Calculated properties

| Compound | Symmetry | Method | Result |
|---|---|---|---|
| Sr4MoO6 | C2/c | r2SCAN+U | electron DOS mass m_de 13 m_e; N_C (300 K) 1.2e+21 cm^-3; separation between the lowest conduction band and the next one of the same spin 0.00 eV; hole effective mass m_h* 7.0 m_e; hole DOS effective mass 9.1 m_e; 300 K effective density of valence-band states N_V 6.8e+20 cm^-3 |
| CoCaSi2 | Cmcm, orthorhombic | DFT-r2SCAN | optical dielectric constant (real part, 633 nm) -2.1; dielectric loss factor ε″ at 633 nm wavelength 12 |